compound & system & method & remark & result \\
\hline
α-cristobalite SiO2(101) with 4.9 single silanols per nm² & reaction O-InMe2* + MeOH → O-InMe(OMe)* + CH4 (co-reactant's ligand exchange; following O-H* + InMe3 → O-InMe2* + CH4; the grafted In is bonded to one O and one OH of the surface), 1.63 nm² cell & HSE06-D3(BJ)//r2SCAN+rVV10 & - & post-reaction slab LUMO (vs. vacuum, any volatile product removed) -1.33 eV \\
(111)-oriented germanium in which every top surface atom carries one H atom & etch step (*Ge)SiF3 + H2O(g) → *GeH + SiF3(OH)(g) (H2O breaking the last Si-Ge back bond), simulation cell of 1.25 nm² & HSE06-D3(BJ)//r2SCAN+rVV10 & its k-points omit Γ, so the gap may be too wide & E$_{LUMO}$ of the reacted slab (E$_{vac}$ = 0, any gas product removed) -3.05 eV \\